| Formula | Symmetry | System | Theory | Remark | Result |
|---|---|---|---|---|---|
| α-quartz SiO2 | P3_221, #154 | Cu in an interstitial position, charge +2, spin 1/2, about C1 symmetry, nucleus: Cu with 4 O at 1.89 to 2.26 Å, part of the defect and with the most spin | HSE06 hybrid DFT | transition-metal guests' couplings missed their lab check; the orbital term is left out, and may be large | ⁶³Cu anisotropic HFCC T with A∥ = A_iso + 2T 295 MHz |
| O diffusion along the coincidence interface of Mo(110) with Ta-terminated WC-type TaN(0001) | - | surface cell ratio 15:14, misorientation 0.4°, ε1 = 1.4% and ε2 = -0.7% in TaN | r2SCAN meta-GGA | this method missed its lab check; an idealized interface | energy of substitutional O relative to the lowest-energy O configuration there 1.68 eV; relative energy of interstitial O, referenced to the most stable O state there 0.00 eV |
| adsorbed SiHF3 on the Ru/Si-terminated (110) surface of CsCl-type RuSi | - | - | RPBE//rev-vdW-DF2 | the same calculation in rev-vdW-DF2 missed its lab check; a pose with a barely broken bond is lower; some starts fell apart, so it may be short-lived | surface binding energy of the adsorbate, Eb (negative if bound) 0.10 eV; E_form (ref. HF(g), SiH4(g), H2(g)) -3.42 eV |
| HfZrO4 | Pc, #7 | substitutional Cu on the Hf site, polar orthorhombic, layer-by-layer Hf/Zr ordering on (001), defect charge 0, total spin 3/2, defect point group ≈ C1 | HSE06 hybrid DFT | a lower, rearranged state exists | net spin magnetization summed over all Cu sites 1.03 electrons; net spin magnetization summed over all Hf sites -0.01 electrons; net spin magnetization summed over all O sites 2.00 electrons; net spin magnetization summed over all Zr sites -0.02 electrons |